The Si_{La}–O_{i} complex in A-lanthanum sesquioxide (charge 0, spin 1/2, about C1 symmetry, nucleus: La with 7 O at 2.37 to 2.72 Å, 2.49 Å from the atom with the most spin) was studied in PBEsol on HSE06 geometries (remark: this charge is never the stable one; the isotropic part lacks core polarization), where its isotropic ¹³⁹La hyperfine coupling a equals 63.2 MHz and its axial ¹³⁹La hyperfine coupling b (A∥ = a + 2b) equals 31.3 MHz.